Computed values

Formula & Space group & System & Functional & Result \\
\hline
CuHg$_2$AlS$_4$ & #82 & interstitial lithium atom & the study of a defect (r2SCAN, against HSE06's band edges) & ΔE$_f$ of the defect at midgap under optimal growth conditions for its formation 0.53 eV; ΔE$_f$ of the interstitial (E$_F$ at mid-gap, μ of the pure element) -1.63 eV \\
Ca3SiO & Pnma & interstitial O & the study of a defect (r2SCAN, against HSE06's band edges) & ΔE$_f$ of the defect at midgap under optimal growth conditions for its formation 1.93 eV; ΔE$_f$ of the interstitial (E$_F$ at mid-gap, μ of the pure element) -3.97 eV \\
aluminum tantalate & #12 & manganese dopant on an aluminum site & the study of a defect (r2SCAN, against HSE06's band edges) & ΔE$_f$ of the defect at midgap under optimal growth conditions for its formation 0.29 eV \\
Be$_2$SnSiAs$_4$ & #82 & antimony dopant on a tin site & the study of a defect (r2SCAN, against HSE06's band edges) & ΔE$_f$ of the defect at midgap under optimal growth conditions for its formation 0.71 eV; defect formation energy at mid-gap on the lowest-energy site under the most favorable growth conditions 0.71 eV \\